DFT results

Calculations on a C atom (in C3H9Si; bonded to 3 H and Si; one of 3 alike) of reacted SiMe3F (split into C3H9Si (on O) and F (on Hf)) on clean (-111)-oriented monoclinic HfO2 surface (adsorbed at a surface density of 0.76 × 10¹⁴ per cm²) with r2SCAN on r2SCAN+rVV10 geometries (remark: other products may be lower) yield an initial-state Bader charge of C (no core hole) of -0.73 e, a final-state Bader charge of C, including the core-hole charge of -1.41 e, an increase in the adsorbate's Bader electron population with the core hole (an overestimate of the charge transfer) of 0.13 and a range (max − min) of C 1s shifts over like atoms in the initial-state approximation of 0.39 eV.
With r2SCAN on r2SCAN+rVV10 geometries, we obtain for a C atom (bonded to 3 H and S; one of 2 alike) of intact adsorbed Me2S2 on bare Cu(111) (coverage 1.14 per nm²) (remark: at best metastable, as a reacted form is lower) an initial-state Bader charge of C (no core hole) of -0.15 e, a final-state Bader charge of C, including the core-hole charge of -1.15 e and an increase in the adsorbate's Bader electron population with the core hole (an overestimate of the charge transfer) of 0.65.